compound	space group	method	heat of formation [eV atom⁻¹]
NaBiF₄	I4₁/amd	HSE	-2.6
Sr₂Pd₃	Immm	BEEF-vdW	-0.7